DFT results

We ran B3LYP-D4/C-PCM on the fourth intermediate in the aqueous cleavage of the Ge-Sn bond of GeF3-SnH3 (a cluster model of GeSn) by HF (3 further explicit waters, etchant at 1 mol/L, associative path; at this point: with the bond broken and a new group on the center) and found that its Ge-Sn bond distance (bond to the leaving group) is 5.550 Å, its Ge-O bond length (entering group) is 1.792 Å and its angle of the new bond relative to the bond to the leaving group is 52 °.
When the first intermediate (INT1) of the GeH2(OH)-SnH3 + HF2⁻ reaction in water (Ge–Sn bond cleavage, cluster model of GeSn) (3 further explicit waters, etchant at 1 mol/L, direct path with no adduct; at this point: with the bond broken and a new group on the center) is calculated with B3LYP-D4/C-PCM, the Ge-Sn bond distance (bond to the leaving group) is 4.028 Å, the Ge-F bond length (entering group) is 1.800 Å and the angle of the new bond relative to the bond to the leaving group is 162 °.
We ran B3LYP-D4/C-PCM on the intermediate in the aqueous cleavage of the Ge-Sn bond of GeH2(OH)-SnH3 (a cluster model of GeSn) by F⁻ (3 further explicit waters, etchant at 1 mol/L, direct path with no adduct; at this point: with the bond broken and a new group on the center) and found that its Ge-Sn bond distance (bond to the leaving group) is 3.814 Å, its Ge-F bond length (entering group) is 1.864 Å and its angle of the new bond relative to the bond to the leaving group is 174 °.
When the intermediate in the aqueous oxidation of the Ge-Sn bond of Ge(OH)3-SnH3 (a cluster model of GeSn) by H2O2 (3 further explicit waters, etchant at 1 mol/L, multistep oxidation; at this point: adduct) is calculated with B3LYP-D4/C-PCM, the Ge-Sn bond distance (bond to the leaving group) is 2.629 Å.
We ran B3LYP-D4/C-PCM on the fourth transition state in the aqueous cleavage of the Ge-Sn bond of Ge(OH)3-SnH3 (a cluster model of GeSn) by F⁻ (3 further explicit waters, etchant at 1 mol/L, associative path; at this point: H transfer) and found that its Ge-Sn bond distance (bond to the leaving group) is 4.396 Å and its imag. freq. (abs. value) is 1242 cm⁻¹.
We ran B3LYP-D4/C-PCM on INT2 for Ge–Sn cleavage by HF in the GeSn cluster model GeH2(OH)-SnH3 in aqueous solution (3 further explicit waters, etchant at 1 mol/L, associative path; at this point: with the bond broken and a new group on the center) and found that its Ge-Sn bond distance (bond to the leaving group) is 5.121 Å, its Ge-F bond length (entering group) is 1.811 Å and its angle of the new bond relative to the bond to the leaving group is 87 °.
When the initial intermediate in aqueous-phase Ge–Sn bond breaking by HF in the GeH2(OH)–SnH3 cluster model of GeSn (3 further explicit waters, etchant at 1 mol/L, associative path; at this point: adduct) is calculated with B3LYP-D4/C-PCM, the Ge-Sn bond distance (bond to the leaving group) is 2.614 Å, the Ge-F bond length (entering group) is 1.905 Å and the angle of the new bond relative to the bond to the leaving group is 98 °.
When the fifth transition state in the aqueous cleavage of the Ge-Sn bond of GeF3-SnH3 (a cluster model of GeSn) by F⁻ (3 further explicit waters, etchant at 1 mol/L, associative path; at this point: 2 H transfers) is calculated with B3LYP-D4/C-PCM, the Ge-Sn bond distance (bond to the leaving group) is 4.743 Å and the imag. freq. (abs. value) is 1292 cm⁻¹.
When the first transition state in the aqueous oxidation of the Ge-Sn bond of Ge(OH)3-SnH3 (a cluster model of GeSn) by H2O2 (3 further explicit waters, etchant at 1 mol/L, multistep oxidation; at this point: Ge-O forms and 3 H transfers) is calculated with B3LYP-D4/C-PCM, the Ge-Sn bond distance (bond to the leaving group) is 2.632 Å, the imag. freq. (abs. value) is 594 cm⁻¹, the bond-forming Ge–O distance is 2.098 Å and the angle between the forming bond and the leaving-group bond is 88 °.
We ran B3LYP-D4/C-PCM on the fourth transition state in the aqueous oxidation of the Ge-Sn bond of GeF3-SnH3 (a cluster model of GeSn) by peracetic acid (3 further explicit waters, etchant at 1 mol/L, multistep oxidation; at this point: Sn-O forms and Sn-O breaks) and found that its Ge-Sn bond distance (bond to the leaving group) is 4.831 Å and its imag. freq. (abs. value) is 51 cm⁻¹.
We ran B3LYP-D4/C-PCM on the first transition state in the aqueous oxidation of the Ge-Sn bond of Ge(OH)3-SnH3 (a cluster model of GeSn) by peracetic acid (3 further explicit waters, etchant at 1 mol/L, multistep oxidation; at this point: Sn-O forms and Ge-Sn breaks) and found that its Ge-Sn bond distance (bond to the leaving group) is 2.903 Å and its imag. freq. (abs. value) is 111 cm⁻¹.
We ran B3LYP-D4/C-PCM on INT2 for Ge–Sn cleavage by HF in the GeSn cluster model Ge(OH)3-SnH3 in aqueous solution (3 further explicit waters, etchant at 1 mol/L, associative path; at this point: with the bond broken and a new group on the center) and found that its Ge-Sn bond distance (bond to the leaving group) is 4.309 Å, its Ge-F bond length (entering group) is 1.757 Å and its angle of the new bond relative to the bond to the leaving group is 155 °.
We ran B3LYP-D4/C-PCM on the second transition state in the aqueous cleavage of the Ge-Sn bond of Ge(OH)3-SnH3 (a cluster model of GeSn) by OH⁻ (3 further explicit waters, etchant at 1 mol/L, associative path; at this point: Ge-Sn breaks) and found that its Ge-Sn bond distance (bond to the leaving group) is 3.291 Å and its imag. freq. (abs. value) is 100 cm⁻¹.
When the GeH3–SnH3 molecule in water (starting species, no attack yet on the dash-marked bond) is calculated with B3LYP-D4/C-PCM, the Ge-Sn bond distance (bond to the leaving group) is 2.610 Å.